DFT results

The (001) surface of Mn5Ga6 (Immm) (17.7 Å film) was studied in HSE12 (remark: doubtful: it includes the strain energy of another functional's geometry), where its E_surf equals 0.55 J/m2.
Within optB86b-vdW, a niobium dopant on a tantalum site (next to 5 Ta and 3 W) in rhombohedral Ta4W3 (No. 166) (1 out of 16) is found to have an electronic density of states near the Fermi level (within about 0.4 eV) of 0.842 states/eV per atom.
A sulfur dopant on an oxygen site (2-fold site) in rhombohedral In6TeO12 (No. 148) (dopant: S, 4.17%) was studied in HSE06, where its calculated widest DOS gap near the Fermi level E_F equals 2.164 eV and its calculated E_gap (HOMO-LUMO) equals 2.164 eV.
Within LDA, RbCrCl3 (C2/c) (remark: not the ground state) is found to have a calculated E_gap (HOMO-LUMO) of 0.429 eV.
Ga substituting for Nb in Nb3In (Pm-3n) (1 in 24) was studied in HSE06 (remark: doubtful: it includes the strain energy of another functional's geometry), where its substitution energy E_sub equals -0.70 eV.
a rhombohedral Nb6Ru7(10-11) slab (No. 166) (t_film = 8.7 Å) was studied in r²SCAN, where its mean nearest-neighbour (NN) spacing equals 2.550 angstrom, its separation of the film's two opposite outermost atomic planes equals 8.167 angstrom and its minimum distance between any two atoms equals 2.426 angstrom.
Within GW (G₀W₀@r²SCAN), triclinic AgAuHg2S2 (No. 2) is found to have a calculated band gap E_g of 1.39 eV.
A nickel dopant on a cobalt site in tetragonal Ti3CoZn2 (No. 123) (1 out of 4) was studied in revTPSS, where its electron spin polarization in an energy window around E_F equals 16.12 % and its largest local magnetic moment (spin contribution) equals 1.159 μ_B.
tetragonal LaRuIrB2 (No. 119) was studied in PET-OMat-S (machine-learned potential) (remark: without LO-TO splitting), where its highest phonon wavenumber at q = 0 (without LO–TO splitting) equals 586 1/cm.
Within PET-OMat-S (machine-learned potential), monoclinic Sn2Ge8S2Te7Se (No. 6) is found to have a formation enthalpy of -0.17 eV/atom.
A gold dopant on an arsenic site (6-fold site) in monoclinic As2Se3 (No. 12) (1 out of 12) was studied in r²SCAN+rVV10, where its lattice parameter along the a axis equals 13.56 angstrom, its lattice constant b equals 3.774 angstrom, its c-axis length equals 9.739 angstrom, its mean distance between the dopant and its 6 nearest neighbours equals 2.726 angstrom and its per-atom volume change ΔV/V_0 equals 2.763 %.
orthorhombic Na3BaCa2Sb2Bi (No. 38) was studied in HSE06, where its calculated band gap E_g equals 1.26 eV.
The neutral platinum vacancy (site 2 of 3) in tetragonal Pt5Al (No. 123) (Al-rich case, periodic cell with 54 atoms) was studied in HSE06 (remark: doubtful: it includes the strain energy of another functional's geometry), where its defect formation energy equals 0.94 eV.
Within MS2, a tetragonal K2PtH4(100) slab (No. 136) (t_film = 8.3 Å) (remark: doubtful: it includes the strain energy of another functional's geometry) is found to have an E_surf of 0.23 J/m2.
A neutral barium-on-bismuth antisite in hexagonal BaAu3Bi3 (No. 176) (supercell size: 28 atoms) was studied in PBEsol, where its electronic density of states near the Fermi level (within about 0.4 eV) equals 0.387 states/eV per atom.
Within PBEsol, tetragonal Y3PdAg2 (No. 123) is found to have a volume per atom of 22.2 Å^3/atom.